formula & symmetry & functional & remark & enthalpy of formation [eV atom⁻¹] \\
\hline
hexagonal Cd2AsBr & P-6m2 & PET-OMat-S (machine-learned potential) & - & -0.3 \\
monoclinic Ga3Al3As2Sb4 & Cm & PET-OMAD-S (machine-learned potential) & - & -0.2 \\
hexagonal LaOs3Si2 & P6/mmm & DFT-PBEsol & - & -0.4 \\
Mn11IrRh3 & Fm-3m & DFT-PBE & - & 0.3 \\
orthorhombic MnWC2 & Amm2 & PW91 & doubtful: it includes the strain energy of another functional's geometry & 0.6 \\
Ti2NbMoN4 & P3m1 & DFT-PBE & - & -1.1 \\
cubic HgIn2S4 (mercury indium sulfide) & Fd-3m & DFT (LDA) & doubtful: it includes the strain energy of another functional's geometry & -0.6 \\
SnVS2Se2 & P-6m2 & PET-OMat-S (machine-learned potential) & doubtful: it includes the strain energy of another functional's geometry & -0.3 \\